According to a mean-field microkinetic model on RPBE//rev-vdW-DF2 (worse than guessing on published processes), thermal Ru ALD on Ru(0001) using sequential pulses of (ethylbenzene)(1,3-butadiene)Ru(0), O₃ and H₂ (doses: 10 Pa for 2 s then 100 Pa for 10 s then 100 Pa for 10 s, with 5 s purges, PhEt: ethylbenzene) (remark: this model missed its lab check; the precursor already loosens a ligand as it lands; the model has no sink for the precursor's carbon, so any that stays limits growth; self-limited growth) has a net Ru growth per cycle (200 °C) of 1.5 atoms/nm² and a net Ru growth per cycle (300 °C) of 1.1 atoms/nm².